Calculated properties

At the optB88-vdW//r2SCAN+rVV10 level, bis(cyclopentadienyl)ruthenium adsorbed on adsorbate-free amorphous HfO2 (1.19 nm² cell) (remark: not checked against measurements; one patch of a glass that a learned potential made) shows a molecular E_ads, negative for exothermic adsorption of -1.13 eV.
At the optB88-vdW//r2SCAN+rVV10 level, (dimethylamino)dimethyl(octyl)silane adsorbed on pristine (100) surface of TiN (1.78 nm² cell) (remark: not checked against measurements; crowded by its periodic images) shows a molecular E_ads, negative for exothermic adsorption of -1.92 eV.